Simulation summary

Within rev-vdW-DF2, H atom transfer from adsorbed NH₂ to the Al-terminated Al₃Ta(110) surface, leaving NH* (remark: not checked against measurements) is found to have a reaction energy (each species adsorbed separately) of 0.35 eV.
Within harmonic transition-state theory on r2SCAN+rVV10//rev-vdW-DF2, the reaction Ru(C2H5)Cl(CO)3* + H* → RuCl(CO)3* + C2H6* on Al-terminated RuAl(100) (remark: the same calculation in rev-vdW-DF2 missed its lab check on barriers; a much lower path may exist) is found to have a log10 of the forward rate constant in s⁻¹ (200 °C, per site at unit coverages) of -4.7, a log10 of the forward rate constant in s⁻¹ (300 °C, per site at unit coverages) of -1.6, a log10 of the forward rate constant in s⁻¹ (400 °C, per site at unit coverages) of 0.5 and a log10 of the backward rate constant in s⁻¹ (300 °C, per site at unit coverages) of -12.4.